[transition-state theory on r2SCAN+rVV10] clean (110) surface of tungsten, reaction SiH(NMe2)3 → Si(NMe2)3* + H* (SiH(NMe2)3 = tris(dimethylamino)silane) at a full inhibitor layer of (dimethylamino)trimethylsilane (bound by SiMe3(NMe2) → SiC5H14N* + ½ H2; 2.0 per nm²), lateral cell area 1.48 nm², under 10 Pa of gas (remark: not checked against measurements; a product has no bond to the surface, and might desorb; from a constrained structure, not a true saddle; other bonds change too; with estimated vibrations): log10 of the reverse rate constant in s⁻¹ (250 °C) = -18.4